compound	symmetry	functional	remark	extinction coefficient at 193 nm
O8 Sr3 Ta2	R3̄m	GGA-PBEsol	doubtful: two programs disagree under PBEsol	1.228